Calculated properties

According to HSE06+SOC, n-type carriers in Mg(BF$_{4}$)F (C2/c) has a Seebeck coefficient at 600 K (doping 1e+18 per cm³) of -520 μV/K, a Seebeck coefficient at 600 K (doping 1e+19 per cm³) of -324 μV/K and a Seebeck coefficient at 600 K (doping 1e+20 per cm³) of -144 μV/K.
According to HSE06+SOC, free holes in half-Heusler ScPtSb (F-43m) has a Seebeck coefficient at 600 K (doping 1e+18 per cm³) of 502 μV/K, a Seebeck coefficient at 600 K (doping 1e+19 per cm³) of 308 μV/K and a Seebeck coefficient at 600 K (doping 1e+20 per cm³) of 137 μV/K.
At the r2SCAN+SOC level, n-type carriers in YCuSnSeS$_{2}$ (Cmcm) (remark: The undoped crystal's own electrons and holes change the coefficient by 10 μV/K or more up to 10¹⁸ per cm³ at 900 K, and the second set's often at heavier doping and lower temperature too. Those values hang on the gap, and on giving electrons and holes the same relaxation time. r2SCAN usually makes a gap too narrow. HSE06 gives these bands a gap of 1.69 eV) shows a Seebeck coefficient at 600 K (doping 1e+18 per cm³) of -639 μV/K, a Seebeck coefficient at 600 K (doping 1e+19 per cm³) of -441 μV/K, a Seebeck coefficient at 600 K (doping 1e+20 per cm³) of -245 μV/K and a Seebeck coefficient at 600 K (doping 1e+21 per cm³) of -76 μV/K.
At the r2SCAN+SOC level, free holes in MgSiF$_{6}$ (R-3) (remark: The holes are so heavy that they may hop rather than move in bands, which the calculation assumes) shows a Seebeck coefficient at 600 K (doping 1e+18 per cm³) of 912 μV/K, a Seebeck coefficient at 600 K (doping 1e+19 per cm³) of 714 μV/K, a Seebeck coefficient at 600 K (doping 1e+20 per cm³) of 515 μV/K and a Seebeck coefficient at 600 K (doping 1e+21 per cm³) of 317 μV/K.